First-principles data

1. Li3H3As2 (Pm): r²SCAN+D4 formation energy -0.34 eV/atom
2. Li2Ba2ZrSe4S (Cm): HSE06 theoretical band gap 1.54 eV
3. Ta2VRh (P4/mmm): AM05 formation energy -0.29 eV/atom
4. NiSiO3 (R-3), under uniaxial strain of -2.25% in the [0001] direction: PBEsol+U largest spin moment on one atom 1.790 μB
5. CaScSb (P4/nmm): PET-OMAD-S (machine-learned potential) lowest optical phonon at the zone centre (negative if imaginary) 83.62 cm⁻¹
6. In7P6Sb (R3m), +4.5% shear strain between [1-100] and [11-20]: PET-OMAD-S (machine-learned potential) energy relative to the unstrained cell 4.671 meV/atom, shear stress 1.260 GPa
7. LiBa2AgP2 (P-6m2): HSE06 theoretical smallest direct gap 1.379 eV, hole mass (harmonic mean over directions) 0.203 m_e
8. MgPd5 (Cmmm): EAM (force field) lowest optical phonon at the zone centre (negative if imaginary) 103.3 cm⁻¹
9. YIrGa5 (P4/mmm): r²SCAN volume 18.1 Å³/atom
10. Ta6O (C2/m): PBEsol lowest optical phonon at the zone centre (negative if imaginary) 94.39 cm⁻¹
11. Mg6GaSn (P4/mmm): PBEsol volume 21.0 Å³/atom
12. Zn2Sc2Zr (I4/mmm): PBEsol (remark: doubtful) electron-phonon coupling constant λ 0.544
13. HfGeO4 (Cmmm), +3% biaxial strain in the (001) plane, other dimensions held: DD-r²SCANH theoretical smallest direct gap 3.864 eV
14. SnGe2SiSe8 (P-4): PBEsol hole mass (harmonic mean over directions) 0.425 m_e, shear modulus (Hill average) 10.85 GPa, Young's modulus (Hill average) 27.05 GPa, elastic constant C11 33.01 GPa, elastic constant C12 -0.07 GPa
15. wurtzite InSb, shear strain of +4.5% between the [0001] and [1-100] directions: SevenNet-0 (machine-learned potential) lowest optical phonon at the zone centre (negative if imaginary) 35.91 cm⁻¹
16. ScInAl2N4 (R-3m), P = 7.5 GPa: r²SCAN lattice constant a 3.026 Å, lattice constant c 29.78 Å, density 5.690 g/cm³, mean distance to the nearest neighbour 2.105 Å, shortest distance from Al to its first shell of neighbours 2.061 Å, longest distance from Al to its first shell of neighbours 2.070 Å
17. Al2PSb (R3m), +0.75% uniaxial strain along [0001]: HSE06 lowest optical phonon at the zone centre (negative if imaginary) 48.07 cm⁻¹
18. Zr3SeTe5 (P3m1), -0.8% (0001) biaxial strain: r²SCAN+D3(BJ) density of states within about 0.2 eV of the Fermi level 0.219 states/eV per atom, energy relative to the unstrained cell 1.291 meV/atom, mean in-plane stress, positive in tension -0.816 GPa
19. Mg3Cd2O5 (Immm): rMGGAC theoretical band gap 2.16 eV
20. Si3C (P-4m2), +1.6% (001) biaxial strain: PBEsol+D3(BJ) volume 14.5 Å³/atom
21. MgPd2Ga (Fm-3m): PBEsol formation energy -0.73 eV/atom
22. BaSr5O2S4 (Cm): GW (G0W0@r²SCAN) theoretical band gap 3.98 eV
23. VAu (P4/mmm): r²SCAN+SOC volume 15.1 Å³/atom
24. Na2HgSnSe3S (P1): SevenNet-0 (machine-learned potential) transverse speed of sound in a polycrystal 1.191 km/s, elastic Debye temperature 127.6 K